Calculated properties

Crystal, Space group, Theory, Result
SrCa6La, No. 12, r²SCAN, G 8.9 GPa; tensile modulus 22.8 GPa; negative ratio of transverse to axial strain 0.28; crystallographic density D_x 2.17 g/cm3; bulk modulus B 17.4 GPa; universal anisotropy factor A_U 3.8
Y3CuAg2, No. 123, r²SCAN, real relative permittivity (n² − k²) at 633 nm -3.8; imaginary part of the dielectric constant at a wavelength of 633 nm 6.4
ErAuAl, No. 62, r²SCAN, cell volume per atom 20.2 A^3/atom
SrAu2Sn, Pnma, r²SCAN, average atomic basin volume of strontium from Bader analysis 19.4 Å^3; average atomic basin volume of gold from Bader analysis 28.4 Å^3; average atomic basin volume of tin from Bader analysis 23.9 Å^3
K2Cd2TeSe2, No. 12, r²SCAN with spin–orbit coupling, r2SCAN gap with SOC 0.69 eV
NaAgMn2Cl6, No. 146, r²SCAN+U, Curie temperature 67 K; MFA critical temperature T_c 95 K; Curie-Weiss temperature θ_CW -106 K; energy span of the magnon dispersion 9.9 meV
bismuth oxyfluoride (BiOF), No. 166, r²SCAN, enthalpy of formation -1.91 eV per atom
C10H10Br8N2Sn, No. 2, r²SCAN+rVV10, electric field gradient V_zz at N 2.56 ×10²¹ V/m²; EFG asymmetry parameter η at the N site 0.75; modulus of the nitrogen nuclear quadrupole coupling e²Qq/h 1.26 MHz; highest NQR transition frequency for N 1.18 MHz; electric field gradient V_zz at Sn 3.00 ×10²¹ V/m²; EFG asymmetry parameter η at the Sn site 0.16